gas-phase reaction Si(tBu)(OMe)3 → SiH(OMe)3 + Me2C=CH2; CCSD(T)//PBE0-D3(BJ) (remark: not checked against measurements); 298 K reaction enthalpy 108.6 kJ/mol
abstraction reaction RhCl(CO)$_2$ + SiH$_3$ → Rh(CO)$_2$ + SiH$_3$Cl in the gas phase; r²SCAN-D4//ωB97X-D3(BJ) (remark: the same calculation in ωB97M-V missed its lab check on transition metals' reaction enthalpies); ΔH$_r$(T = 298 K) -46.7 kJ/mol
the gas-phase reaction Sc(acac)3 → Sc(CH3C(O)CHCO)(acac)2 + CH3, acac: acetylacetonate; optB88-vdW//PBE0-D3(BJ) (remark: not checked against measurements); ΔH$_r$(T = 298 K) 366.2 kJ/mol
gas-phase reaction Hf(NMe2)3(NiPr2) → HfH(NMe2)3 + iPrN=CMe2; ωB97M(2)//PBE0-D3(BJ) (remark: not checked against measurements); 298 K reaction enthalpy 173.5 kJ/mol
gas-phase reaction ZnCl(OEt) → ZnCl(OH) + C2H4; ωB97M-V//PBE0-D3(BJ) (remark: not checked against measurements); 298 K reaction enthalpy 48.9 kJ/mol; Δ$_r$G (298 K, 1 bar) 6 kJ/mol; Δ$_r$G (500 K, 1 bar) -25 kJ/mol; Δ$_r$G (700 K, 1 bar) -56 kJ/mol
gas-phase reaction Ni(Me-amd)2 → Ni(CH3NCNCH3)(Me-amd) + CH3, Me-amd: N,N'-dimethylacetamidinate; PBE0-D3(BJ) (remark: not checked against measurements); ΔH$_r$(T = 298 K) 330.5 kJ/mol; entropy of reaction at 298 K and 1 bar 199 J/(mol K)
gas-phase reaction Bi(NMe2)3 + HF → BiF(NMe2)2 + HNMe2; PBE0-D3(BJ) (remark: not checked against measurements); 298 K reaction enthalpy -65.6 kJ/mol; entropy of reaction at 298 K and 1 bar 44 J/(mol K)
silyl-transfer reaction TaBr$_5$ + SiH$_2$Cl$_2$ → Ta(SiHCl$_2$)Br$_4$ + HBr in the gas phase; ωB97M-V//ωB97X-D3(BJ) (remark: not checked against measurements); ΔH$_r$(T = 298 K) 101.6 kJ/mol; reaction free energy ΔG at 100 °C and 1 bar 106.4 kJ/mol; reaction free energy ΔG at 200 °C and 1 bar 108.1 kJ/mol; reaction free energy ΔG at 300 °C and 1 bar 109.7 kJ/mol; reaction free energy ΔG at 400 °C and 1 bar 111.2 kJ/mol
gas-phase formation of TaH(CH$_3$)$_3$Cl and SiH$_3$SiH$_2$Cl from Ta(CH$_3$)$_3$Cl$_2$ and Si$_2$H$_6$ via ligand exchange; PBE0-D3(BJ)//ωB97X-D3(BJ) (remark: not checked against measurements); ΔH$_r$(T = 298 K) 95.7 kJ/mol
gas-phase reaction CHCCHCHCCH → CHCCCCCH + H2; r²SCAN+rVV10//PBE0-D3(BJ) (remark: not checked against measurements); ΔH$_r$(T = 298 K) 150.8 kJ/mol
gas-phase reaction Al(acac)Cl2 → Al(CH3C(O)CHC(CH2)O)Cl2 + H, acac: acetylacetonate; CCSD(T)//PBE0-D3(BJ) (remark: not checked against measurements); ΔH$_r$(T = 298 K) 394.2 kJ/mol
the gas-phase reaction Al(CH3)ClI → AlClI + CH3; r²SCAN-D4//PBE0-D3(BJ) (remark: not checked against measurements); ΔH$_r$(T = 298 K) 313.9 kJ/mol
gas-phase reaction Si(CH3)3(OCH3) + Si(CH3)(OSiH3)3 → Si(CH3)4 + Si(OCH3)(OSiH3)3, second reactant: a molecular model of a methyl; surface modeled: a low-k organosilicate; ωB97M-V//ωB97X-D3(BJ) (remark: not checked against measurements); ΔH$_r$(T = 298 K) -1.4 kJ/mol; reaction free energy ΔG at 100 °C and 1 bar 0.2 kJ/mol; reaction free energy ΔG at 200 °C and 1 bar 1.1 kJ/mol; reaction free energy ΔG at 300 °C and 1 bar 2.2 kJ/mol; reaction free energy ΔG at 400 °C and 1 bar 3.3 kJ/mol
the gas-phase reaction Ta(OMe)5 → TaH(OMe)4 + HCHO; ωB97M-V//PBE0-D3(BJ) (remark: not checked against measurements); 298 K reaction enthalpy 213.0 kJ/mol; Δ$_r$G (298 K, 1 bar) 167 kJ/mol; Δ$_r$G (500 K, 1 bar) 134 kJ/mol; Δ$_r$G (700 K, 1 bar) 103 kJ/mol
gas-phase reaction Be(OtBu)2 → Be(OH)(OtBu) + Me2C=CH2; r²SCAN-D4//PBE0-D3(BJ) (remark: not checked against measurements); 298 K reaction enthalpy 61.6 kJ/mol
the gas-phase protolysis IrF6 + CH3CH(CH3)OH → Ir(CH3CH(CH3)O)F5 + HF; r²SCAN-D4//ωB97X-D3(BJ) (remark: the same calculation in ωB97M-V missed its lab check on transition metals' reaction enthalpies; strong spin-orbit coupling is left out); ΔH$_r$(T = 298 K) -62.8 kJ/mol
gas-phase reaction RhCl(CO)2 + H2 → RhH(CO)2 + HCl; r²SCAN-D4//PBE0-D3(BJ) (remark: not checked against measurements); 298 K reaction enthalpy 90.3 kJ/mol
gas-phase reaction Ir(MeCp)(chd) + H2O → Ir(OH)(chd) + MeCpH, chd: 1,3-cyclohexadiene; ωB97M(2)//PBE0-D3(BJ) (remark: not checked against measurements); 298 K reaction enthalpy 212.0 kJ/mol
gas-phase reaction MoO2F2 → MoO2F + F; ωB97M-V//PBE0-D3(BJ); ΔH$_r$(T = 298 K) 540.8 kJ/mol
gas-phase reaction CH3N(CH3)CHCH2 → CH3N(CH2)CHCH2 + H; ωB97M(2)//PBE0-D3(BJ) (remark: not checked against measurements); ΔH$_r$(T = 298 K) 380.0 kJ/mol
gas-phase reaction AlHF2 → AlF + HF; PBE0-D3(BJ) (remark: the same calculation in ωB97M-V missed its lab check); ΔH$_r$(T = 298 K) 226.3 kJ/mol; entropy of reaction at 298 K and 1 bar 124 J/(mol K)
silyl-transfer reaction SiH$_2$Cl$_2$ + Si$_2$Cl$_6$ → SiH$_2$ClSiCl$_3$ + SiCl$_4$ in the gas phase; PBE0-D3(BJ)//ωB97X-D3(BJ) (remark: not checked against measurements); ΔH$_r$(T = 298 K) 7.1 kJ/mol
gas-phase reaction SiH3(NiPr2) → SiH4 + iPrN=CMe2; ωB97M(2)//PBE0-D3(BJ) (remark: not checked against measurements); 298 K reaction enthalpy 105.5 kJ/mol
the gas-phase reaction Co(EtCp)2 → Co + [CH3][CH2][C]1[CH][CH][CH][CH]1[CH]1[CH][CH][CH][C]1[CH2][CH3]; rev-vdW-DF2//PBE0-D3(BJ) (remark: not checked against measurements; a ground state's spin is unsure); ΔH$_r$(T = 298 K) 502.5 kJ/mol
ligand-exchange pathway from WF6 + AlCl3 to WClF5 + AlCl2F in the gas phase; CCSD(T)//ωB97X-D3(BJ) (remark: not checked against measurements); ΔH$_r$(T = 298 K) 10.7 kJ/mol
gas-phase reaction AlMe3 + HF → AlMe2F + CH4; ωB97M-V//PBE0-D3(BJ); 298 K reaction enthalpy -195.6 kJ/mol; Δ$_r$G (298 K, 1 bar) -196 kJ/mol; Δ$_r$G (500 K, 1 bar) -197 kJ/mol; Δ$_r$G (700 K, 1 bar) -197 kJ/mol
the gas-phase reaction ZrCpCl3 → ZrCpCl2 + Cl; ωB97M(2)//PBE0-D3(BJ) (remark: not checked against measurements); ΔH$_r$(T = 298 K) 459.0 kJ/mol
gas-phase reaction CH3CH2C(O)CHCHCCH → CH2C(O)CHCHCCH + CH3; CCSD(T)//PBE0-D3(BJ) (remark: not checked against measurements); ΔH$_r$(T = 298 K) 349.6 kJ/mol
the gas-phase reaction AlH2(NiPr2) → AlH + HNiPr2; CCSD(T)//PBE0-D3(BJ) (remark: not checked against measurements); 298 K reaction enthalpy 200.0 kJ/mol
gas-phase reaction CoCp(CO)2 → CoCp(CO) + CO; ωB97M(2)//PBE0-D3(BJ) (remark: the same calculation in ωB97M-V missed its lab check; far from the other functionals); ΔH$_r$(T = 298 K) 299.3 kJ/mol
silyl-transfer reaction SiH(CH$_3$)$_3$ + Si$_2$H$_6$ → CH$_3$Si(CH$_3$)$_2$SiH$_3$ + SiH$_4$ in the gas phase; ωB97M-V//ωB97X-D3(BJ) (remark: not checked against measurements); ΔH$_r$(T = 298 K) 2.9 kJ/mol; reaction free energy ΔG at 100 °C and 1 bar 6.5 kJ/mol; reaction free energy ΔG at 200 °C and 1 bar 7.8 kJ/mol; reaction free energy ΔG at 300 °C and 1 bar 9.2 kJ/mol; reaction free energy ΔG at 400 °C and 1 bar 10.6 kJ/mol
the gas-phase reaction SbH2(iPr) → SbH + C3H8; r²SCAN-D4//PBE0-D3(BJ) (remark: not checked against measurements); 298 K reaction enthalpy 59.5 kJ/mol